First-principles data

Calculations on Rh(MeCp)(chd) adsorbed on Rh(211) precovered with 1.7 (MeCp) per nm² (1.78 nm² cell, chd: 1,3-cyclohexadiene) with RPBE//rev-vdW-DF2 (remark: the same calculation in rev-vdW-DF2 missed its lab check on clean surfaces; an adsorbed state may be short-lived; the layer has a lower arrangement that the search missed) yield a binding energy to the surface (negative if bound) of 0.43 eV. Calculations on ClF3 adsorbed on monolayer WSe2 (freestanding) (non-dissociative adsorption, θ = 0.66 nm⁻²) with ωB97M-V//r2SCAN+rVV10 (remark: not checked against measurements) yield a ΔE_ads (negative means binding) of -0.17 eV. With RPBE//rev-vdW-DF2, we obtain for SiH4 on Si-precovered Mo(321) (5.4 Si/nm²) (simulation cell of 1.11 nm² in the surface plane) (remark: the same calculation in rev-vdW-DF2 missed its lab check on clean surfaces; an adsorbed state may be short-lived; it may split as it lands) a binding energy to the surface (negative if bound) of -0.92 eV. With optB88-vdW//rev-vdW-DF2, we obtain for HI* on I-precovered Ni-terminated δ-Ni2Si(100) (cell axes ordered b < a < c, 6.7 I per nm²) (simulation cell of 1.05 nm² in the surface plane) (remark: the same calculation in rev-vdW-DF2 missed its lab check on clean surfaces) a binding energy to the surface (negative if bound) of -0.70 eV and a coverage-induced change in adsorption energy from the clean surface (positive if weaker) of 0.07 eV. With optB88-vdW//rev-vdW-DF2, we obtain for RuF5 adsorbed on Ru/Si-terminated CsCl-type RuSi(110) precovered with 10.3 H per nm² (0.97 nm² cell) (remark: the same calculation in rev-vdW-DF2 missed its lab check on clean surfaces; the layer rearranges into a higher form than its reference, and a lower one may exist; it may split as it lands) a binding energy to the surface (negative if bound) of -4.69 eV. With ωB97M-V//r2SCAN+rVV10, we obtain for CF4 on aminated m-HfO2(001) with 3.8 nm⁻² of bridging NH2 and 3.8 nm⁻² of bridging OH (non-dissociative adsorption, θ = 0.95 nm⁻²) (remark: not checked against measurements; the surface is metastable, as it has a lower form) a ΔE_ads (negative means binding) of -0.30 eV. Calculations on CH3/Ru(10-15) precovered with dmbd at a density of 1.2 nm⁻² (1.69 nm² cell, dmbd: 2,3-dimethylbutadiene) with r2SCAN+rVV10//rev-vdW-DF2 (remark: the same calculation in rev-vdW-DF2 missed its lab check on clean surfaces) yield a binding energy to the surface (negative if bound) of -2.61 eV. Calculations on SiH2Cl2(ads) on bare α-phase Al2O3(1-102) (non-dissociative adsorption, θ = 0.82 nm⁻²) with ωB97M-V//r2SCAN+rVV10 (remark: not checked against measurements) yield a ΔE_ads (negative means binding) of -2.30 eV.